Computed values

Task: estimate the DFT-LDA result for Na2FeH4 (space group I4/mmm) (remark: doubtful).
Answer: largest atomic spin magnetic moment 1.049 μB

Task: estimate the PET-MAD-S 1.6+D3(BJ) (machine-learned potential) result for Al2NP (space group R3m, no. 160) (+1.6% biaxial strain parallel to (10-10)).
Answer: strain energy 6.375 meV/atom and average in-plane stress (tensile positive) 4.210 GPa

Q: What does BLYP give for AgBC4N4 (space group P-43m, no. 215)?
A: The electron effective mass m* is 2.84 m₀.

Q: What does r2SCAN meta-GGA give for MgHg4Se2Te3 (space group C2/m)?
A: The average DOS within approximately ±0.2 eV of the Fermi level is 0.412 states/eV per atom.